* amorphous indium gallium zinc oxide with an atomic ratio of In:Ga:Zn = 2:1:3, O atom (bonded to 1 Ga and 2 Zn; to 2 Ga and 2 Zn without the defect; 2.14 Å from the defect) at an O vacancy (charge +2; the missing O was bonded to 1 In, 1 Ga and 2 Zn; nearest metals Zn at 2.1 Å, Zn at 2.1 Å, In at 2.4 Å, Ga at 2.6 Å and In at 3.0 Å): r2SCAN (remark: such values missed their lab check; a learned potential made the glass) ¹⁷O NMR quadrupolar coupling parameter C_Q 4.62 MHz, quadrupolar asymmetry parameter η$_Q$ 0.77
* gas-phase ion-pair formation e⁻ + Mo(NtBu)Cl2 → Mo(NtBu)Cl⁺ + Cl⁻ + e⁻: r²SCAN-D4//ωB97X-D3(BJ) (remark: not checked against measurements) thermochemical reaction threshold ΔE(0 K) 7.98 eV
* initial adduct of MoCl$_5$ with SiF(OH)(OSiH$_3$)$_2$ in their gas-phase reaction to form Mo(OSiF(OSiH$_3$)$_2$)Cl$_4$ and HCl, doublet; second reactant: a molecular model of a silanol beside a fluoride; surface modeled: silica: r²SCAN-D4//ωB97X-D3(BJ) (remark: not checked against measurements) ΔH_298 with respect to the isolated reactants -61.3 kJ mol⁻¹
* amorphous In$_2$O$_3$ (a-In$_2$O$_3$), In atom (bonded to 5 O; 2.68 Å from the defect) at interstitial H (charge -1; as a hydroxyl; nearest metals In at 2.7 Å, In at 2.8 Å, In at 2.9 Å, In at 3.0 Å and In at 3.1 Å): r2SCAN (remark: not checked against measurements; a learned potential made the glass; it may ionize in a larger cell; metals trap two of the electrons, and in HSE06 such forms are almost never as stable as charge +1; without the cell's charged background, about 0.2 eV higher per unit of positive charge; with the core hole its sign may differ) initial-state In 1s core-level shift (CLS) from the mean In binding energy in the defect-free film 0.27 eV, initial-state In 1s core-level shift (CLS) from the same atom's binding energy in the pristine structure 0.23 eV
* cubic Cu$_4$Al [P2$_1$3, cubic], r2SCAN-optimized geometry: PBEsol resistivity–mean free path product, constant-λ approximation 17.2 ×10⁻¹⁶ Ω m²
* O_i in a-In-Ga-Zn-O (In:Ga:Zn = 3:2:1), local structure when q = 0: peroxide unit, O–Ga/O–In = 1.86/2.18 Å for one O and 2.16/2.17 Å for the other: HISS (remark: a learned potential made the glass; not checked against measurements, and a related check on crystals missed; one site in one model) (0/2-) defect level below the bottom of the conduction band 1.02 eV, (0/2-) defect level above the top of the valence band 2.30 eV
* O-vacancy defect near the interface of an amorphous HfO$_2$ film on amorphous In$_3$GaZn$_2$O$_8$, 1.4 Å into the amorphous HfO2 from interface 2, total charge 0, reaction: the O vacancy + H2 → 2 H on its cations: r²SCAN+rVV10 (remark: one path at one site in one model; the H2 is bound to the site; not checked against measurements) activation energy of the reverse reaction 1.25 eV
* vacuum-separated HfO$_2$ (101) slab containing 8 cation planes and constructed from the non-centrosymmetric orthorhombic structure (space group Pca2_1), polar axis c, each side gains 3 HCl for every 36 Å² cell, face names follow the film's polarization when cut: r²SCAN+rVV10 (remark: not checked against measurements; the film left that phase as it relaxed, and what it became depends on the search) average M–OH distance for OH bridging 2 metal centers on the P+ side 2.16 Å, Bader charge averaged over OH species bonded to 2 cations at the surface with positive bound charge -0.70 e, mean metal–H$_2$O distance for H$_2$O bonded to 1 metal atom at the positive polar face 2.22 Å, mean Bader charge on H$_2$O bonded to 1 cation at the positive polar face 0.01 e
* HfO2/SiO2 on Si(110), Si dangling bond (backed by three Si, a centre of the Pb family) near the interface, 0.9 Å into the Si from interface 1, the upper (110) face of Si against SiO2: r2SCAN (remark: one site in one model; one charge is only metastable; the same calculation in HSE06 failed its lab check) ε(0/-1) − E$_{VBM}$, Si 1.00 eV
* NF$_3$ on a clean silicon (100) surface, p(2×2) reconstruction with asymmetric (buckled) dimers, adsorbed without dissociation, 0.85/nm²: r²SCAN+rVV10 (remark: at best metastable, as a reacted form is lower in r2SCAN+rVV10) q$_{ads}$ (Bader, net) -0.07 e, shift in the local vacuum level above the surface upon adsorption -0.31 eV
* gas-phase reaction Al(MeCp)(CH3)2 → Al(MeCp) + C2H6: CCSD(T)//PBE0-D3(BJ) (remark: not checked against measurements) 298 K enthalpy of reaction 48.8 kJ mol⁻¹
* adsorbate-free Cu (100) facet, C atom (bonded to 2 H, O and C) of intact adsorbed EtOH, θ = 0.99 nm⁻²: r²SCAN ΔSCF on r²SCAN+rVV10 geometries (remark: not checked against measurements) core-level C 1s binding-energy shift (relative to C bonded to 2 H, O and C in gaseous EtOH, after adding the adsorbate-free surface's work function) -1.11 eV, initial-state part of the C 1s shift (relative to C bonded to 2 H, O and C in gaseous EtOH, after adding the adsorbate-free surface's work function) 1.23 eV, final-state (screening) part of the C 1s shift (relative to C bonded to 2 H, O and C in gaseous EtOH, after adding the adsorbate-free surface's work function) -2.34 eV